compound  space group  theory  shear modulus [GPa]  Young's modulus [GPa]  observed
SiO2  I41/amd  DFT (r2SCAN)  19  52  SiO2 (amorphous): Young's modulus = 70 GPa (bulk); SiO2 (amorphous, fused quartz): shear modulus = 31 GPa (293 K)
rhombohedral Sn₆Co₃NiTe₆  R-3  DFT (r2SCAN)  48  120  -
orthorhombic Ag₁₀Te  Cmcm  r2SCAN+rVV10  24  67  -
tetragonal Rh₂Mg₂Lu  I4/mmm  DFT (r2SCAN)  49  125  -
Hg13Te2  P-3m1  r2SCAN+rVV10  5  14  -
trigonal Cu₂Pt₇  P-31m  DFT (r2SCAN)  80  217  -
tetragonal PbC₂O₆  I-42d  DFT (r2SCAN)  6  16  -
monoclinic B₆AsP₅  C2  DFT (r2SCAN)  167  374  -
CaSiTeO6  P312  r2SCAN+rVV10  73  185  -
trigonal Ni₄GdLa₃  P3m1  DFT (r2SCAN)  9  25  -
CaPbCdF6  P4/nmm  r2SCAN+rVV10  32  86  -
orthorhombic Ga₃Pt₅  Pbam  DFT (r2SCAN)  51  141  -
tetragonal Ta₄ZrAs  P4/nmm  DFT (PBEsol)  62  163  -
4H-GaAs  -  DFT-LDA  46  113  GaAs (F-43m): Young's modulus = 116 GPa; GaAs (phase not stated): shear modulus = 46.6 GPa (isotropic average)
monoclinic IrCoGe₂  P2₁/m  DFT (r2SCAN)  81  208  -
monoclinic Ti₅Fe₂MgLi₂N₁₀  Cm  DFT (r2SCAN)  143  348  -
tetragonal InKTe₂  I4/mcm  r2SCAN+rVV10  14  35  -
cubic Zn₈Pd₂₄RhLa₆Ba₆  Pm-3m  DFT (r2SCAN)  31  82  -
monoclinic SnTi₂O₆  C2/c  DFT (r2SCAN)  90  236  -
LiGaS2  Pna21  DFT (r2SCAN)  24  62  -
rhombohedral Ge₂₄N₃₁H  R3m  DFT (r2SCAN)  158  386  -
hexagonal TaCuSe₂  P6₃mc  r2SCAN+rVV10  51  134  -
rhombohedral ZrHfSc₃CN₄  R3m  DFT (r2SCAN)  178  424  -
monoclinic Hf₉C₆Sb₂  C2/m  DFT (r2SCAN)  98  244  -
trigonal Al₇O₂  P-3m1  r2SCAN+rVV10  57  147  -
triclinic Al₄Zn₇Cu₆Se₁₆  P1  DFT (r2SCAN)  30  79  -
triclinic Cs₂PtTeO₃Cl₂  P-1  r2SCAN+rVV10  8  21  -
hexagonal Zr₂N₂Te  P6₃/mmc  r2SCAN+rVV10  68  177  -
CdAl2B3  P-3m1  DFT (r2SCAN)  44  114  -
MoSi2-type Al₂Fe  I4/mmm  DFT (r2SCAN)  120  274  -
Zr7MoN8  Fm-3m  DFT (r2SCAN)  161  402  -
triclinic SnFe₈Cs₈Si₁₅O₄₈  P1  r2SCAN+U  20  51  -